{"compound": "orthorhombic Ga2 Se1 Si1", "space_group": "Pmm2, no. 25", "method": "r2SCAN", "density [g/cm³]": 4.423, "mean distance to the nearest neighbour [Å]": 2.425}
{"compound": "rhombohedral Cl6 In2 Na1 Y1", "space_group": "R3, no. 146", "method": "PBEsol", "density [g/cm³]": 3.227, "mean distance to the nearest neighbour [Å]": 2.728, "lattice constant a [Å]": 7.415, "lattice constant c [Å]": 17.97, "mean distance from the Cl site to its 4 nearest neighbours [Å]": 2.923}